DFT results

crystal	space group	system	functional	workfunction [eV]
Nb4GaB	P4/mcc	(111) surface	r2SCAN meta-GGA	3.66
Sc2ZrCo	Cmcm	(010) surface, non-spin-polarized	r2SCAN meta-GGA	3.60
In5Sn2Bi5	C2/m	(201) surface	r²SCAN+rVV10	4.14
MnGa2	P4/mmm	(110) surface	r2SCAN meta-GGA	3.87
Mn3Fe	Immm	(112) surface	r2SCAN meta-GGA	4.62
PtSi64	R-3m	(12-32) surface	r2SCAN meta-GGA	4.95
La2Pd5Cu5	Pmmm	(012) surface	r2SCAN meta-GGA	3.50
KCaPt6B2	P6/mmm	(10-12) surface	r²SCAN+rVV10	3.14
ScNi5	P6/mmm	(21-30) surface	r2SCAN meta-GGA	4.06
Mg2PdAl3	R-3m	(11-20) surface	r2SCAN meta-GGA	4.22
rock-salt CeP	-	(100) surface	r²SCAN+rVV10	3.32
YZr5N4	C2/m	(11-2) surface	r2SCAN meta-GGA	3.01